First-principles data

1. W (110), bare, inhibitor layer of butyltrihydroxysilane (bound by Si(nBu)(OH)3 → SiC4H11O3* + ½ H2), 1.48 nm² cell: rev-vdW-DF2//r²SCAN+rVV10 (remark: r2SCAN+rVV10 missed its lab check on layers' densities and losses) incremental reaction energy per molecule from 0 to 0.7 molecules per nm² -2.29 eV, incremental reaction energy per molecule from 0.7 to 1.3 molecules per nm² -2.48 eV, incremental reaction energy per molecule from 1.3 to 2 molecules per nm² -2.46 eV, incremental reaction energy per molecule from 2 to 2.7 molecules per nm² -2.44 eV, incremental reaction energy per molecule from 2.7 to 3.4 molecules per nm² -2.76 eV, incremental reaction energy per molecule from 3.4 to 4 molecules per nm² -2.96 eV
2. Cu (111), bare, inhibitor layer of trimethoxy(propyl)silane (bound by Si(nPr)(OMe)3 → SiC6H15O3* + ½ H2), 1.48 nm² cell: RPBE//r²SCAN+rVV10 (remark: r2SCAN+rVV10 missed its lab check on layers' densities and losses; this layer may not form) incremental reaction energy per molecule from 0 to 0.7 molecules per nm² 2.03 eV, incremental reaction energy per molecule from 0.7 to 1.3 molecules per nm² 2.12 eV